Q: What does DFT-HSE06 give for LaOCl (P4/nmm, no. 129)?
A: The calculated direct band gap is 5.592 eV.

Task: estimate the SevenNet-0+D3(BJ) (machine-learned potential) result for ordered GaTe0.5Se0.5 (P-6m2, no. 187) (+1.6% uniaxial strain along [1-100]).
Answer: mean atomic volume 27.3 A^3/atom

Q: What does BLYP give for CaMn2Sb2 (P-3m1, no. 164)?
A: The calculated direct band gap is 0.656 eV.

Task: estimate the DFT-r2SCAN result for Ba3WO6 (Fm-3m, no. 225).
Answer: lattice constant a 8.860 Å, density 6.608 g/cc and mean nearest-neighbour (NN) spacing 2.228 Å